Computed values

VSi$_{2}$ in No. 139 was studied in DFT-PBEsol, where its density of states N(E) averaged over approximately E$_{F}$ ± 0.2 eV equals 0.402 states/eV per atom and its average electron speed at the Fermi level equals 5.035 10⁵ m/s.

Within DFT-PBE, Cs$_{2}$AgGaCl$_{6}$ in No. 164 (uniaxial strain ∥ [0001]: +2.4%) is found to have a mean transverse strain ε$_{trans}$ of -0.072 %.

An atomically thin sheet of ordered W$_{0.5}$Mo$_{0.5}$Se$_{2}$ (ε$_{biax}$ = +2% in plane) was studied in DFT-r2SCAN, where its energy difference ΔE with respect to the unstrained lattice equals 11.11 meV atom⁻¹ and its average in-plane stress (tensile positive) equals 2.780 N/m.

InBNAs in No. 156 was studied in r2SCAN+rVV10 (remark: doubtful: two programs disagree under rev-vdW-DF2), where its c equals 10.24 angstrom.

HfTiV$_{2}$O$_{8}$ in No. 3 (at 3 gigapascals) was studied in DFT-r2SCAN, where its density of states N(E) averaged over approximately E$_{F}$ ± 0.4 eV equals 0.262 states/eV per atom, its spin polarization around the Fermi energy equals 99.92 % and its maximum spin magnetic moment on a single atom equals 1.085 μ_B.

Within DFT (LDA), WMoS$_{2}$Se$_{2}$ in No. 187 (uniaxial strain ∥ [1$\bar{1}$00]: +1%) is found to have an effective mass of electrons of 0.60 mₑ.

Within DFT-PBE, TbNi₄Sb₁₂ in Im3̄, no. 204 is found to have a cell volume per atom of 23.7 Å³ per atom.

Within PBE+D3(BJ), SnGeS$_{2}$Se$_{2}$ in No. 6 (uniaxial strain ∥ [001]: +0.8%) is found to have a min. optical phonon freq. at Γ (imag. as negative) of 73.44 1/cm.

Within DFT (LDA), InGaAlP$_{3}$ in No. 186 is found to have a hole effective mass (harmonic mean over directions) of 0.270 mₑ.

Within PBEsol+U, SrCaTi$_{2}$O$_{6}$ in No. 123 (at the lattice parameters of BaCaTi$_{2}$O$_{6}$) is found to have a calculated minimum vertical band gap of 2.233 eV.

ScTaTi$_{4}$ in No. 216 (at the lattice parameters of ScTaV$_{4}$) was studied in DFT-PBE, where its net magnetization equals 0.59 μB per atom.

A sheet of MoTe4Br was studied in DFT-r2SCAN, where its E$_{vac}$ − E$_{CBM}$ equals 4.02 eV.

Au$_{3}$CuSn$_{4}$ in No. 10 was studied in DFT-r2SCAN, where its density of states N(E) averaged over approximately E$_{F}$ ± 0.2 eV equals 0.318 states/eV per atom.

Within DFT-PBEsol, Ag$_{3}$Bi$_{2}$ in No. 164 (remark: without LO-TO splitting) is found to have a highest optical phonon frequency at Γ of 148 1/cm.

As measured, GeTe (Fm-3m) has a density of 6.14 g/cm³ (halite) and a = 6 Å (cubic rock-salt). Within DFT-PBE, cubic GeTe is found to have a D$_{calc}$ of 6.124 g/cm³, an average distance from each atom to its closest neighbor of 3.005 angstrom, an a-axis length of 6.011 angstrom and an average distance from the Ge site to its 6 nearest neighbors of 3.005 angstrom.

ordered W$_{0.5}$Mo$_{0.5}$N in No. 164 (uniaxial strain ∥ [1$\bar{1}$00]: -3%) was studied in PET-OMat-S (machine-learned potential), where its cell volume per atom equals 10.0 Å³ per atom.